First-principles data

At the optB86b-vdW on r2SCAN geometries level, the point defect Ga<sub>N</sub> in NTa in P-62m, no. 189 (remark: not checked against measurements; may not be converged with the cell's size) shows a solution energy (against bulk Ga and N2) of 7.79 eV.